| Crystal | Symmetry | Case | Functional | Remark | Result |
|---|---|---|---|---|---|
| VMo7 | No. 123 | W-on-Mo substitution (W_Mo) (site 2 of 4), 1-in-28 replacement | DFT (PBEsol) | - | cell parameter a 4.396 Å; lattice parameter c 6.221 Å; average nearest-neighbor distance at the 8-coordinate dopant site 2.687 Å; relative variation of the volume per atom 0.103 % |
| TiS2 | I41/amd | Mn substituting for Ti, 1 in 8 | HSE06 hybrid DFT | doubtful: the moment doesn't fit the electron count, so bands are partly filled on this k-mesh | calculated ε(lowest unoccupied) − ε(highest occupied) 0.000 eV; total spin moment m_s of the cell 2.5 μB; largest on-site spin moment 3.225 μB |